{"formula": "cubic Mo (molybdenum)", "sg": "Im-3m", "case": "large monolayer-high island on the (110) surface, unreconstructed, Wulff shape at 0 K from the step along [1-11], the step along [001] and the step along [1-10]", "xc": "RPBE on rescaled PBEsol geometries", "remark": "the same calculation in r2SCAN+rVV10 missed its lab check", "island shape anisotropy (largest width over smallest width)": 1.36, "L_step/L_total for island edges along [1-11] [%]": 75, "L_step/L_total for island edges along [001] [%]": 15, "L_step/L_total for island edges along [1-10] [%]": 10}
{"formula": "cubic Cu (copper)", "sg": "Fm-3m", "case": "large monolayer-high island on the (100) surface, unreconstructed, Wulff shape at 0 K from the step along [010] and the step along [011]", "xc": "r2SCAN+rVV10 on rescaled PBEsol geometries", "remark": "this method missed its lab check", "island shape anisotropy (largest width over smallest width)": 1.30, "L_step/L_total for island edges along [010] [%]": 12, "L_step/L_total for island edges along [011] [%]": 88}
{"formula": "cubic Rh (rhodium metal)", "sg": "Fm-3m", "case": "large monolayer-high island on the (111) surface, unreconstructed, Wulff shape at 0 K from the A step (close-packed, with a square microfacet), the B step (close-packed, with a triangular microfacet) and the open step along [11-2]", "xc": "GGA-PBEsol", "remark": "the same calculation in r2SCAN+rVV10 missed its lab check", "island shape anisotropy (largest width over smallest width)": 1.15, "proportion of the island's total edge length formed by A-type steps [%]": 43, "relative contribution of B-type edges to the island circumference [%]": 56, "open [11-2] step share of the island perimeter [%]": 0.0}